Within r2SCAN+rVV10, PbSe(100) on top of cubic PbTiO3(100) is found to have a work of separation of 0.567 J/m², a shortest distance across of 2.69 Å and an interface dipole of -0.0854 eV.